Simulation summary

| crystal | space group | system | method | remark | result | experiment |
|---|---|---|---|---|---|---|
| Ruddlesden-Popper PbBa$_2$O$_4$ | - | element: O, temperature: 1200, vacancies: 2 | PET-MAD corrected by r²SCAN, by classical dynamics | from a line fitted to a curved Arrhenius plot | Arrhenius activation energy of oxygen diffusivity with 2% of oxygen sites unoccupied from MD simulations using a DFT-corrected machine-learning potential 0.65 eV | - |
| CoErSi | P4/nmm, #129 | - | r2SCAN | 4f moments left out | maximum magnetic moment on an individual atom 0.86 μ_B; saturation magnetisation μ_0M_s 0.00 T; magnitude of the spin polarisation of the Fermi-level density of states 0.00 %; energy by which FM order is favored over the best competing order -13.7 meV per magnetic atom | - |
| Ir$_2$Cr | Immm, #71 | - | r2SCAN | - | ρ 17.57 g cm⁻³; energy above the lowest-energy combination of other phases 106 meV/atom; E$_{coh}$ per atom 6.03 eV atom⁻¹; DOS(E$_F$) 0.87 per eV per atom | - |
| PtCa$_7$Ge$_{16}$O$_{40}$ | Pm, #6 | - | r²SCANh | - | ΔH$_f$ -2.15 eV atom⁻¹ | - |
| InGaTeO6 | P321 | - | r2SCAN | - | cell volume per atom 11.3 Å3/atom | - |
| Sc$_2$AuAgO$_4$ | P2/m, #10 | (001)-oriented surface | r²SCAN+rVV10 | - | surface energy 1.04 J/m^2 | - |
| Ga$_8$In$_3$GdF$_{36}$ | P3, #143 | - | r2SCAN | the magnetic order is undecided | maximum magnetic moment on an individual atom 6.83 μ_B; saturation magnetisation μ_0M_s 0.13 T; energy by which FM order is favored over the best competing order 0.0 meV per magnetic atom | - |
| Li4SrO | P4/nmm | (001) surface | r2SCAN | on the SrO side of (001), with the saddle 0.24 eV below the gas | activation barrier E$_a$ for dissociative adsorption of NH$_3$(g) calculated with the r2SCAN functional 0.00 eV | - |
| Sn2(AsO4)(PO4)(OH)2·2H2O | P1 | - | r2SCAN | - | clamped-ion permittivity ε$_∞$ computed with the r2SCAN functional 2.67 | - |
| Ho3Ni6Ge2 | Im-3m | compare: mixture | RPBE | 4f levels left out | GGA-RPBE atomic volume 16.18 Å3/atom; RPBE enthalpy of formation ΔH$_f$ at 0 K -0.569 eV atom⁻¹ | - |
| BiAsSe$_3$ | R$\bar{3}$, #148 | - | vdW-DF-cx | - | ΔH$_f$ -0.15 eV atom⁻¹ | - |
| Lu$_2$S$_3$ | Pnma, #62 | - | the study of doping limits (r²SCAN+rVV10, against HSE06's band edges) | - | p-type doping limit above the VBM -0.03 eV; n-type doping limit (E$_{CBM}$ − E$_F$) -0.99 eV | - |
| Ga$_3$IrNi$_2$ | P$\bar{3}$m1, #164 | - | r2SCAN | - | total magnetic moment per atom 0.00 Bohr magnetons per atom | - |
| TaCsO$_3$ | Pbcm, #57 | - | r2SCAN | - | shear modulus 8 GPa; Young's modulus 22 GPa | - |
| wurtzite MgTe | P6$_3$mc, #186 | - | r²SCAN+rVV10 | - | ρ 3.77 g cm⁻³; energy above the lowest-energy combination of other phases -494 meV/atom; E$_{coh}$ per atom 3.18 eV atom⁻¹ | density = 3.86 g/cm³ (hexagonal); MgTe (phase not stated): cohesive energy = 2.86 eV per atom (heats of formation) |
| ordered Mg$_{0.8}$Cd$_{0.2}$O | R$\bar{3}$m, #166 | - | HSE06 | - | calculated VBM–CBM gap 4.10 eV | - |
| Mn2Fe(CN)6 | P-31m | - | r2SCAN | - | total magnetic moment per atom 0.00 Bohr magnetons per atom | - |
| Ir$_2$Ba$_7$O$_{13}$ | P$\bar{1}$, #2 | - | r2SCAN | - | maximum magnetic moment on an individual atom 1.15 μ_B; saturation magnetisation μ_0M_s 0.00 T; energy by which FM order is favored over the best competing order -23.9 meV per magnetic atom | - |
| InMg$_2$LiTe$_4$ | I$\bar{4}$2m, #121 | - | the study of doping limits (r²SCAN+rVV10, against HSE06's band edges) | - | p-type doping limit above the VBM 0.89 eV; n-type doping limit (E$_{CBM}$ − E$_F$) 0.82 eV; minimum of the electron and hole doping limits 0.82 eV | - |
| ThHf2N2 | R-3m | - | r2SCAN | - | cell volume per atom 16.2 Å3/atom | - |
| Ni$_5$Co$_{24}$ | I$\bar{4}$3m, #217 | - | r2SCAN | - | B$_0$ 211 GPa | - |
| PaSc$_7$Bi$_7$AcSr$_{16}$O$_{48}$ | P$\bar{1}$, #2 | - | HSE06 | - | calculated VBM–CBM gap 3.19 eV | - |
| Sc$_6$Sb$_2$N$_5$ | P6$_3$/mmc, #194 | - | r²SCAN+rVV10 | - | ρ 5.00 g cm⁻³; energy above the lowest-energy combination of other phases 77 meV/atom; E$_{coh}$ per atom 6.05 eV atom⁻¹; DOS(E$_F$) 0.19 per eV per atom | - |
| Na2BiCu4O8 | Ibam | - | r²SCANh | - | ΔH$_f$ -0.98 eV atom⁻¹ | - |
| GaAu$_2$Mg | P6$_3$/mmc, #194 | (11$\bar{2}$1)-oriented surface | r2SCAN | - | surface energy 1.04 J/m^2 | - |
| RbPa3O8 | R-3m | (0001) surface | r²SCAN+rVV10 | may be polar | surface energy 1.72 J/m^2 | - |
| Ti$_2$NiCuBa$_4$O$_{12}$ | Cm, #8 | - | r2SCAN | - | calculated VBM–CBM gap 0.56 eV | - |
| Sn$_2$Pd$_2$IrOsHf$_4$AsTe | R3m, #160 | - | r2SCAN | - | shear modulus 65 GPa; Young's modulus 171 GPa | - |
| ZrAcO$_2$N | Pna2$_1$, #33 | - | DD-RSH-CAM with spin-orbit coupling | - | calculated lowest direct band-to-band transition energy minus band gap in DD-RSH-CAM 0.00 eV | - |
| Zr3TiSn4O12 | R-3 | - | r2SCAN | - | ΔH$_f$ -2.63 eV atom⁻¹ | - |
| Ti4Au8N3 | P-3m1 | - | r2SCAN | - | ρ 13.97 g cm⁻³; energy above the lowest-energy combination of other phases 22 meV/atom; E$_{coh}$ per atom 4.89 eV atom⁻¹; DOS(E$_F$) 0.37 per eV per atom | - |
| Ca$_2$SrTe$_2$I$_2$ | R$\bar{3}$m, #166 | - | r2SCAN | - | ΔH$_f$ -1.93 eV atom⁻¹ | - |